Computed values

1. WZ GaAs, gallium-site aluminum, substituted fraction x = 1/24: DFT-PBE length of lattice vector a 4.063 angstrom, unit cell dimension c 6.697 angstrom, average distance from the impurity site to the 4 nearest atoms 2.484 angstrom, ΔV/V (per-atom volumes) -0.072 %
2. 15R-SiC (R3m, rhombohedral), silicon-site boron (site 4 of 5), substituted fraction x = 1/20: DFT-PBE length of lattice vector a 3.075 angstrom, unit cell dimension c 37.79 angstrom, average distance from the impurity site to the 4 nearest atoms 1.767 angstrom, ΔV/V (per-atom volumes) -1.622 %
3. alpha-cristobalite SiO2: DFT-PBE length of lattice vector a 5.067 angstrom, unit cell dimension c 7.065 angstrom [lab value: a = 4.97, c = 6.93 Å (low cristobalite)]
4. calcite CaCO3: DFT-PBEsol length of lattice vector a 5.000 angstrom, unit cell dimension c 16.89 angstrom [lab value: a = 4.989, c = 17.062 Å (calcite, 299 K, X-ray powder diffraction)]